r²SCAN predicts that TiGe2O6 (space group C2/c, monoclinic) has a mean phonon frequency (Ti) of 332 cm-1, a mean phonon frequency (Ge) of 298 cm-1 and a mean phonon frequency (O) of 478 cm-1.

r²SCAN gives zinc diselenite (ZnSe2O5) (space group Pbcn, orthorhombic) a mean phonon frequency (Zn) of 160 cm-1, a mean phonon frequency (Se) of 249 cm-1 and a mean phonon frequency (O) of 417 cm-1.

r²SCAN gives RbScHBP2O9 (space group P-1, triclinic) a mean phonon frequency (Rb) of 88 cm-1, a mean phonon frequency (Sc) of 290 cm-1, a mean phonon frequency (H) of 1666 cm-1, a mean phonon frequency (B) of 843 cm-1, a mean phonon frequency (P) of 653 cm-1 and a mean phonon frequency (O) of 529 cm-1.

r²SCAN gives RuIrO4 (space group Cmmm, orthorhombic) a mean phonon frequency of 436 cm-1, a Debye temperature of the mean phonon frequency of 836 K, a widest phonon gap of 51 cm-1, a zero point energy of 81.1 meV/atom and an isochoric specific heat at 298 K of 0.288 J/(g K).

r²SCAN+U gives Cs4CdNi3F12 (space group R-3m, rhombohedral) a mean phonon frequency (Cs) of 72 cm-1, a mean phonon frequency (Cd) of 138 cm-1, a mean phonon frequency (Ni) of 231 cm-1 and a mean phonon frequency (F) of 256 cm-1.

r²SCAN predicts that LaSiF7 (space group P21/c, monoclinic) has a mean phonon frequency (La) of 142 cm-1, a mean phonon frequency (Si) of 569 cm-1 and a mean phonon frequency (F) of 333 cm-1.

r²SCAN+U+rVV10 predicts that MnSn2(BO3)2 (space group C2/m, monoclinic) has a mean phonon frequency (Mn) of 188 cm-1, a mean phonon frequency (Sn) of 117 cm-1, a mean phonon frequency (B) of 877 cm-1 and a mean phonon frequency (O) of 473 cm-1.

r²SCAN gives verbeekite (palladium diselenide) a mean phonon frequency of 152 cm-1, a Debye temperature of the mean phonon frequency of 292 K, a widest phonon gap of 0 cm-1, a zero point energy of 28.4 meV/atom and an isochoric specific heat at 298 K of 0.269 J/(g K).

r²SCAN+rVV10 predicts that Sr6Te5Se (space group C2/m) has a mean phonon frequency (Sr) of 108 cm-1, a mean phonon frequency (Te) of 92 cm-1 and a mean phonon frequency (Se) of 109 cm-1.

r²SCAN+rVV10 gives TlBiPo2 (space group R-3m, rhombohedral) a mean phonon frequency of 59 cm-1, a Debye temperature of the mean phonon frequency of 113 K, a widest phonon gap of 0 cm-1, a zero point energy of 10.9 meV/atom and an isochoric specific heat at 298 K of 0.119 J/(g K).

r²SCAN+U+rVV10 gives cesium cobalt trichloride (CsCoCl3) (space group P63/mmc, hexagonal) a mean phonon frequency (Cs) of 56 cm-1, a mean phonon frequency (Co) of 157 cm-1 and a mean phonon frequency (Cl) of 165 cm-1.

r²SCAN gives tau-Ti3Ni20B6 a mean phonon frequency (Ti) of 217 cm-1, a mean phonon frequency (Ni) of 221 cm-1 and a mean phonon frequency (B) of 507 cm-1.

r²SCAN+rVV10 predicts that CsYZnTe3 (space group Cmcm, orthorhombic) has a mean phonon frequency (Cs) of 55 cm-1, a mean phonon frequency (Y) of 128 cm-1, a mean phonon frequency (Zn) of 127 cm-1 and a mean phonon frequency (Te) of 99 cm-1.

r²SCAN+rVV10 predicts that Au2SbF8 (space group C2/m, monoclinic) has a mean phonon frequency of 268 cm-1, a Debye temperature of the mean phonon frequency of 514 K, a widest phonon gap of 246 cm-1, a zero point energy of 49.9 meV/atom and an isochoric specific heat at 298 K of 0.343 J/(g K).

r²SCAN predicts that Cs3NaCr2O8 (space group P-3m1) has a mean phonon frequency (Cs) of 66 cm-1, a mean phonon frequency (Na) of 142 cm-1, a mean phonon frequency (Cr) of 442 cm-1 and a mean phonon frequency (O) of 408 cm-1.

r²SCAN predicts that Y3Cu3Sb4 (space group I-43d, cubic) has a mean phonon frequency (Y) of 125 cm-1, a mean phonon frequency (Cu) of 154 cm-1 and a mean phonon frequency (Sb) of 124 cm-1.

r²SCAN gives BaCuP (space group P-6m2, hexagonal) a mean phonon frequency of 147 cm-1, a Debye temperature of the mean phonon frequency of 282 K, a widest phonon gap of 8 cm-1, a zero point energy of 27.3 meV/atom and an isochoric specific heat at 298 K of 0.307 J/(g K).

r²SCAN+U predicts that Ag7NiF12 (space group R-3) has a mean phonon frequency (Ag) of 108 cm-1, a mean phonon frequency (Ni) of 230 cm-1 and a mean phonon frequency (F) of 223 cm-1.

r²SCAN+rVV10 gives Al2BiSb (space group I-42d, tetragonal) a mean phonon frequency (Al) of 270 cm-1, a mean phonon frequency (Bi) of 83 cm-1 and a mean phonon frequency (Sb) of 118 cm-1.

r²SCAN gives CaBi2O6 (space group P42/mnm, tetragonal) a mean phonon frequency (Ca) of 246 cm-1, a mean phonon frequency (Bi) of 148 cm-1 and a mean phonon frequency (O) of 386 cm-1.

r²SCAN+rVV10 gives AsTeCl (space group P3m1, trigonal) a mean phonon frequency (As) of 139 cm-1, a mean phonon frequency (Te) of 109 cm-1 and a mean phonon frequency (Cl) of 124 cm-1.

r²SCAN gives elpasolite Cs2NaScF6 (space group Fm-3m, cubic) a mean phonon frequency (Cs) of 75 cm-1, a mean phonon frequency (Na) of 171 cm-1, a mean phonon frequency (Sc) of 306 cm-1 and a mean phonon frequency (F) of 242 cm-1.

r²SCAN gives tau-boride V2Co21B6 a mean phonon frequency (V) of 212 cm-1, a mean phonon frequency (Co) of 229 cm-1 and a mean phonon frequency (B) of 529 cm-1.

r²SCAN gives novgorodovaite (Ca2(C2O4)Cl2·2H2O) a mean phonon frequency (Ca) of 199 cm-1, a mean phonon frequency (H) of 1669 cm-1, a mean phonon frequency (C) of 971 cm-1, a mean phonon frequency (O) of 480 cm-1 and a mean phonon frequency (Cl) of 155 cm-1.

r²SCAN predicts that CuIn3P2S2 (space group P-4m2, tetragonal) has a mean phonon frequency (Cu) of 98 cm-1, a mean phonon frequency (In) of 122 cm-1, a mean phonon frequency (P) of 297 cm-1 and a mean phonon frequency (S) of 251 cm-1.

r²SCAN predicts that Yb4OCl6 (space group P63mc, hexagonal) has a mean phonon frequency (Yb) of 80 cm-1, a mean phonon frequency (O) of 395 cm-1 and a mean phonon frequency (Cl) of 162 cm-1.

r²SCAN gives potassium heptafluoroprotactinate(V) (K2PaF7) (space group C2/c, monoclinic) a mean phonon frequency (K) of 122 cm-1, a mean phonon frequency (Pa) of 145 cm-1 and a mean phonon frequency (F) of 269 cm-1.

r²SCAN predicts that AuGaCr4S8 (space group F-43m) has a mean phonon frequency (Au) of 62 cm-1, a mean phonon frequency (Ga) of 173 cm-1, a mean phonon frequency (Cr) of 233 cm-1 and a mean phonon frequency (S) of 279 cm-1.

r²SCAN predicts that PrLuO3 perovskite has a mean phonon frequency (Pr) of 135 cm-1, a mean phonon frequency (Lu) of 143 cm-1 and a mean phonon frequency (O) of 382 cm-1.

r²SCAN+rVV10 gives chromium trioxide (CrO3) (space group P21/c, monoclinic) a mean phonon frequency (Cr) of 414 cm-1 and a mean phonon frequency (O) of 444 cm-1.

r²SCAN gives rock-salt silver bromide a mean phonon frequency (Ag) of 63 cm-1 and a mean phonon frequency (Br) of 87 cm-1.

r²SCAN+rVV10 gives chromium antimony triselenide (CrSbSe3) (space group P21/m, monoclinic) a mean phonon frequency (Cr) of 209 cm-1, a mean phonon frequency (Sb) of 116 cm-1 and a mean phonon frequency (Se) of 138 cm-1.